First-principles data

Within HSE06 on r²SCAN geometries, an In atom (bonded to 5 O; 3.73 Å from the defect) at an O vacancy (charge +2; the missing O was bonded to 1 In, 1 Ga and 1 Zn; nearest metals Ga at 2.1 Å, In at 2.4 Å, Zn at 2.4 Å, Zn at 2.8 Å and In at 3.2 Å) in amorphous InGaZnO4 of low density (5.24 g/cm³) (remark: such values missed their lab check, which had only other elements; a learned potential made the glass; the sign means little, as η is near 1) is found to have a QCC C_Q for In-115 of -269 MHz.
An In atom (bonded to 6 O; 3.90 Å from the defect) at interstitial H (charge +1; as a hydroxyl; nearest metals Zn at 2.4 Å, Zn at 2.6 Å, In at 2.6 Å, In at 2.8 Å and In at 3.0 Å) in amorphous In-Zn mixed oxide with a molar In-to-Zn ratio of 1:1 was studied in r2SCAN (remark: such values missed their lab check, which had only other elements; a learned potential made the glass), where its QCC C_Q for In-115 equals 118 MHz and its asymmetry η$_{Q}$ of the quadrupole coupling tensor equals 0.11.
Within LAK on r²SCAN geometries, an In atom (neighbours O at 2.01, 2.04, 2.11, 2.37 and 2.40 Å; nearest metal In at 3.06 Å; 2.48 Å from the defect) at an O vacancy (charge +2; the missing O was bonded to 3 In; nearest metals In at 2.3 Å, In at 2.5 Å, In at 3.0 Å, In at 3.2 Å and In at 3.5 Å) in non-crystalline In–Ga–Zn oxide with [In]:[Ga]:[Zn] = 10:1:1 (remark: such values missed their lab check, which had only other elements; a learned potential made the glass) is found to have a QCC C_Q for In-115 of -402 MHz and an asymmetry η$_{Q}$ of the quadrupole coupling tensor of 0.29.
Within HSE06 on r²SCAN geometries, an In atom (bonded to 6 O; 3.94 Å from the defect) at an O vacancy holding two H (charge 0; as two H on metals; the missing O was bonded to 4 In; nearest metals In at 1.9 Å, In at 2.4 Å, In at 2.6 Å, In at 3.5 Å and In at 3.6 Å) in amorphous In-Ga-Zn oxide (In:Ga:Zn = 2:1:1) (remark: such values missed their lab check, which had only other elements; a learned potential made the glass; includes a lasting rearrangement of the glass) is found to have a QCC C_Q for In-115 of -165 MHz.